Q: What does PBEsol give for triclinic V9Te5Se3 (P1)?
A: The mean interatomic distance between tellurium and its 5 nearest neighbouring atoms is 2.712 Å.

Task: estimate the r²SCAN+D3(BJ) result for monoclinic Nb9Te4Se2 (C2/m).
Answer: mean interatomic distance between tellurium and its 5 nearest neighbouring atoms 2.889 Å and mean interatomic distance between selenium and its 5 nearest neighbouring atoms 2.701 Å